Within PET-OMat-S (machine-learned potential), Pd3Se2 [R32, #155] is found to have a B_0 of 90 GPa.

Within SevenNet-0 (machine-learned potential), HfNbTi3C5 [I4mm] is found to have a B_0 of 271 GPa.

Within MACE-MPA-0 (machine-learned potential), YRh4Ga2Al [R-3m] is found to have a B_0 of 158 GPa.

Within rev-vdW-DF2, In2Al2Se3Te [Pm, #6] is found to have a B_0 of 25 GPa.

CaIrO4 [P21/c, #14] was studied in MACE-MPA-0 (machine-learned potential), where its B_0 equals 106 GPa.

Within PET-OMAD-S+D3(BJ) (machine-learned potential), AgAl3In2Se8 [P-4] is found to have a B_0 of 39 GPa.

La3Al2 [P4/mbm, #127] was studied in PET-OMat-S (machine-learned potential), where its B_0 equals 43 GPa.

AgAl7 [R-3m, #166] was studied in PBEsol, where its B_0 equals 89 GPa.

Within PBEsol, ZrTi3Fe4H4 [Fmm2, #42] is found to have a B_0 of 192 GPa.

Within PET-MAD-S 1.6 (machine-learned potential), Y5ScAsS5 [P1, #1] is found to have a B_0 of 89 GPa.

Within PET-OMat-S (machine-learned potential), CoMn2S4 [C2/m] (remark: not the ground state) is found to have a B_0 of 92 GPa.

Within PET-OMat-S (machine-learned potential), BaMg5Pt2 [Immm] is found to have a B_0 of 42 GPa.

Ag4CuIn3 [P3m1, #156] was studied in SevenNet-0 (machine-learned potential), where its B_0 equals 59 GPa.

Within PET-MAD-S 1.6 (machine-learned potential), Zr4N5 [C2/m] is found to have a B_0 of 206 GPa.

BiSbSeTe2 [Cm, #8] was studied in PET-OMat-S+D3(BJ) (machine-learned potential), where its B_0 equals 34 GPa.

PdNiSn4 [P4/mmm, #123] was studied in PBEsol, where its B_0 equals 93 GPa.

Ba4Pd5Rh3Cd4 [Cm, #8] was studied in PET-OMat-S (machine-learned potential), where its B_0 equals 33 GPa.

Within PBEsol, Cu2ZnAl2 [Pmmn, #59] is found to have a B_0 of 114 GPa.

La3RhPt2Sn3 [P-62m, #189] was studied in PET-MAD-S 1.6 (machine-learned potential), where its B_0 equals 86 GPa.

Within PET-OMat-S (machine-learned potential), AuAg6In2 [C2/m] is found to have a B_0 of 86 GPa.

PtPdGe2 [Pmn21, #31] was studied in r2SCAN, where its B_0 equals 148 GPa.

Au2SbTe [R-3m] was studied in PBEsol, where its B_0 equals 97 GPa.

Zn2TiSnO6 [R3, #146] was studied in optPBE-vdW, where its B_0 equals 169 GPa.

Within HSE06, Zr5AgSn3 [P63/mcm, #193] is found to have a B_0 of 118 GPa.